Simulation summary

Zr3TiNb2Sn2Pb (Amm2) by HSE03+SOC → calculated energy band gap 0.00 eV
KHgSe (C2/m) by HSE06@PBE → calculated energy band gap 1.23 eV
lithium azide (LiN3) (C2/m), (010) surface, 9.9 Å film by HSE → calculated energy band gap 5.26 eV
P (P-3m1), sheet, 3 layers by HSE06+D3(BJ) → calculated energy band gap 1.38 eV [experiment: P (phosphorene): band gap 2.0 eV (monolayer, direct, approximate)]
Hf4SnC2Se (P-6m2), (11-20) surface, 6.7 Å film by HSE → calculated energy band gap 0.00 eV
BaRhAg2In4 (R-3m), (11-20) slab, 4.6-Å-thick slab by HSE → calculated energy band gap 0.00 eV
Ba3NiS4 (R-3c) by PBEsol+U → calculated energy band gap 0.94 eV
Sr2In3GaO8 (R-3m) by HSE → calculated energy band gap 3.28 eV
silver aluminum selenide (P4_2/m), (101) slab, 4.3-Å-thick slab by HSEsol → calculated energy band gap 3.10 eV [experiment: bulk AgAlSe2 (chalcopyrite, I-42d): band gap 2.55 eV]
Ba2Cu2HfS5 (C2/m), (010) slab, 3.9-Å-thick slab by GGA-PBEsol → calculated energy band gap 1.92 eV
CaMnIrGe2 (I-4m2), (100) surface, 4.0 Å film by r²SCAN → calculated energy band gap 0.00 eV
Cu8Al3 (C2/m) by DFT-LDA → calculated energy band gap 0.00 eV
CoRuNi4Cu6 (Cm) by r²SCAN → calculated energy band gap 0.00 eV
Cs2CuAuCl6 (I4/mmm) by TASK → calculated energy band gap 0.71 eV
Sr2OPo (P4/nmm), (100) slab, 9.6-Å-thick slab by HSE → calculated energy band gap 1.91 eV
PdNiP (P4/nmm), (100) slab, 3.6-Å-thick slab by HSE → calculated energy band gap 0.00 eV
MgCdSTe (Pmc2_1) by MS2 → calculated energy band gap 1.74 eV
Ga4Se3S2 (C2/m) by HSE → calculated energy band gap 0.00 eV
Rb2IrO2F4 (C2/m), (110) surface, 10.3 Å film by DFT-LDA → calculated energy band gap 0.00 eV
IrPt8 (I4/mmm), (100) slab, 8.3-Å-thick slab by GGA-PBEsol → calculated energy band gap 0.00 eV
PdNiIn2 (Fm-3m) by GGA-PBEsol → calculated energy band gap 0.00 eV
TaNbSn4 (I422) by WC → calculated energy band gap 0.00 eV
RaPo (Fm-3m) by WC → calculated energy band gap 1.37 eV
Cu2ZnZrSe4 (I-42m) by MN15 → calculated energy band gap 3.43 eV